DFT results

At the LAK on r2SCAN geometries level, a Ga atom (neighbours O at 1.90, 1.91, 1.95, 1.96 and 1.98 Å; nearest metal Ga at 2.81 Å; 2.91 Å from the defect) at an O vacancy holding one H (charge 0; as H on metal; the missing O was bonded to 3 Ga; nearest metals Ga at 1.5 Å, Ga at 2.9 Å, Ga at 3.1 Å, Ga at 3.2 Å and Ga at 3.3 Å) in amorphous Ga-Zn oxide (Ga:Zn = 5:1) (remark: a learned potential made the glass; this form is never the stable one in HSE06) shows an integrated s spin density within the atom's PAW sphere of 0.005 electrons, a p component of the local spin magnetization in the PAW sphere of 0.005 electrons and a d component of the site-projected spin magnetisation (PAW sphere) of 0.001 electrons.
According to rev-vdW-DF2, the band of the antisymmetric N-H stretch of NH2 bonded to Mo and N (one mode per cell) at the reacting site after the step N2H4 → NHNH2* + H* (N2H4 dissociates at a bond to H) on bare Mo(110) (1.1 nm² cell) (remark: not checked against measurements; the product may have lower forms) has an IR band intensity per simulation cell (electric field along the surface normal) of 0.0 km/mol.
At the dielectric-dependent r2SCAN hybrid on r2SCAN geometries level, Ti on In's site at the P core of the 30° Shockley partial in InP (F-43m) (Burgers vector 1/6⟨112⟩, line along ⟨110⟩, glide plane (111), core structure: glide set, with its core atoms paired along the line, one defect per 16.7 Å of line) (remark: the same calculation in r2SCAN missed its lab check in Si) shows a defect–dislocation binding energy for q = 0, positive for attraction of 0.20 eV.
According to r2SCAN+rVV10, the removal of one surface atom as Rh(g) on initially bare Rh(111), after adsorbing 5.4 Cl per nm² (0.75 nm² cell) (remark: not checked against measurements; an upper bound; r2SCAN+rVV10's magnetism here may be an artefact) has an E_rem, lowest value among the sites found, any ligands sourced from the surface of 6.71 eV.